WCl4 (C2/m): theory against experiment

Formation energy. Experiment gives -443.1 kJ/mol, or -0.9185 eV/atom (formation enthalpy, 298 K), -443 kJ/mol, or -0.918 eV/atom (formation enthalpy, 298 K), -443.08 kJ/mol, or -0.91845 eV/atom (formation enthalpy, 298 K) and -106 kcal/mol, or -0.919 eV/atom (formation enthalpy, 298 K). Calculations give -1.024 eV/atom with rev-vdW-DF2, -0.902 eV/atom with DFT-HSE06, -1.1 eV/atom with r²SCAN+D4, -0.873 eV/atom with MS2, -1.101 eV/atom with vdW-DF2, -1.049 eV/atom with DFT-r2SCAN, -1.113 eV/atom with r²SCAN+rVV10, -0.936 eV/atom with DFT-PBEsol, -1.11 eV/atom with DFT (LDA), -0.892 eV/atom with DFT-PBE, -0.902 eV/atom with PBE0, -1.051 eV/atom with PET-OMATPES (a learned potential that was trained on r²SCAN), at its own relaxed structure and not DFT's, -0.932 eV/atom with revPBE+D3 and -0.93 eV/atom with RPA, on the r²SCAN+rVV10 structure.

Density. Measurements give 4.624 g/cm³. Calculations give 4.687 g/cm³ with r²SCAN+D3(BJ), 4.3 g/cm³ with HSEsol, 4.68 g/cm³ with rev-vdW-DF2, 4.71 g/cm³ with r²SCAN+rVV10 and 4.36 g/cm³ with DFT-r2SCAN.

Cohesive energy. In the lab it is 3.76 eV per atom (heats of formation). Calculations give 3.84 eV/atom with r²SCAN+rVV10, 3.68 eV/atom with DFT-r2SCAN and 3.55 eV/atom with RPA, on the r²SCAN+rVV10 structure.